Calculated properties

With PET-OMAD-S (machine-learned potential), we obtain for the (11-20) surface plane of B2 N1 P1 [No. 160] (slab thickness = 7.3 Å) an E_surf of 0.81 J m⁻².
Calculations on the (101) surface plane of Mo1 Ni1 [No. 129] (slab thickness = 10.9 Å) with GGA-PBEsol (remark: doubtful: it includes the strain energy of another functional's geometry) yield an E_surf of 2.95 J m⁻².
With r²SCAN+rVV10, we obtain for the (010) surface plane of marcasite-type copper diselenide (slab thickness = 12.5 Å) (remark: doubtful: it includes the strain energy of another functional's geometry) an E_surf of 0.47 J m⁻².
With PET-OMAD-S (machine-learned potential), we obtain for the (110) surface plane of nantokite (copper(I) chloride) (slab thickness = 7.5 Å) an E_surf of 0.03 J m⁻².
With EAM (force field), we obtain for the (010) surface plane of ordered W0.5Mo0.5 [No. 65] (slab thickness = 4.5 Å) an E_surf of 2.37 J m⁻².
Calculations on the (0001) surface plane of trigonal tellurium (slab thickness = 4.0 Å) with r²SCAN yield an E_surf of 0.39 J m⁻².
With PET-MAD-S 1.6 (machine-learned potential), we obtain for the (010) surface plane of ordered Zr0.5Ti0.5Si [No. 31] (slab thickness = 20.3 Å) an E_surf of 2.64 J m⁻².
Calculations on the (010) surface of Ni2AlAs [Pmn21] (10.8 Å film) with r²SCAN (remark: doubtful: it includes the strain energy of another functional's geometry) yield an E_surf of 2.17 J m⁻².